AlPO$_4$ (space group I-4) (-1.2% uniaxial strain along [110]) was studied in MACE-MPA-0 (machine-learned potential) (remark: without LO-TO splitting), where its maximum zone-center phonon frequency (no LO-TO splitting) equals 1081 cm^-1.
Within PBE, MnKS$_2$ (space group C2/c) is found to have a V/N of 25 Å3/atom.
Within HSE06, an ultrathin sheet of GaTe is found to have a calculated E$_g$^dir of 2.049 eV.
Within HSE06@PBE, Mo$_3$WS$_8$ (space group P-6m2) (-2% biaxial strain in the (0001) plane) is found to have a calculated bandgap of 1.3 eV.